* ordered NbTe1.5S0.5, freestanding sheet: LDA work function φ 5.41 eV
* monoclinic ordered W0.5Mo0.5Si2 in C2/m, no. 12, (100)-oriented surface, 15.7 Å thick film: PBEsol work function φ 4.51 eV
* TiSi, (010) film, about 8 Å thick: PBE work function φ 3.60 eV
* titanium(IV) selenide (TiSe2), freestanding sheet: MS2 work function φ 5.35 eV
* tetragonal Pd2Pt in I4/mmm, no. 139, (001)-oriented surface, 5.9 Å thick film: PBE work function φ 5.08 eV
* hexagonal InS2Ta in P-6m2, no. 187, (11-20)-oriented surface, 6.7 Å thick film: PBEsol work function φ 4.32 eV
* hexagonal CoMn in P-6m2, no. 187, (11-20)-oriented surface, 6.1 Å thick film: r2SCAN (remark: doubtful) work function φ 4.17 eV
* monoclinic GePdPtSi in P21/m, no. 11, (010)-oriented surface, 7.2 Å thick film: RPBE work function φ 4.47 eV
* Ru3Ga in P63/mmc, (0001) surface, 6.5 Å film: PBEsol work function φ 4.89 eV
* hafnium metal (Hf), film, in (11-20) orientation,, thickness ≈ 10 Å: PBE work function φ 3.18 eV
* W2MoSi6 in C222, (001) surface, 19.8 Å film: PBE work function φ 4.43 eV
* Al2Mg, film, in (0001) orientation,, ~7 Å thick ({111} of the parent cubic lattice): PBE work function φ 4.06 eV
* CeSn3, film, in (111) orientation,, approx. thickness 8 Å, Y instead of the outermost Ce: PBEsol work function φ 4.03 eV
* tetragonal HgPb4Pt in I422, no. 97, (100)-oriented surface, 11.3 Å thick film: revPBE work function φ 3.67 eV
* AgIn2, film, in (101) orientation,, thickness ≈ 9 Å: PBE+D3(BJ) work function φ 3.98 eV
* trigonal CHfMoN in P3m1, no. 156, (11-20)-oriented surface, 5.9 Å thick film: LDA work function φ 4.19 eV
* PtNi2CuAl6 in P3m1, (11-20) surface, 6.1 Å film: PBEsol work function φ 4.74 eV
* rhombohedral Al2NbRu4Ti in R-3m, no. 166, (10-10)-oriented surface, 3.7 Å thick film: r2SCAN work function φ 4.23 eV
* cubic wolfram (W) in Pm-3n, no. 223, (111)-oriented surface, 6.9 Å thick film: r2SCAN work function φ 4.42 eV [experiment: W (Im-3m): work function 4.38 eV ((111) face, thermionic)]
* TiW2 in Fmmm, (100) surface, 7.9 Å film: PBE work function φ 3.99 eV
* orthorhombic NiPdSi2 in Pmmn, no. 59, (010)-oriented surface, 8.2 Å thick film: r2SCAN work function φ 4.93 eV
* TiNbSi4 in F222, (110) surface, 6.3 Å film: PBE work function φ 4.16 eV
* GaBi in P4/nmm, (100) surface, 11.7 Å film: PBE work function φ 4.16 eV
* trigonal HfSeTe in P3m1, no. 156, freestanding sheet, layer count 1: rev-vdW-DF2 (remark: doubtful) work function φ 4.91 eV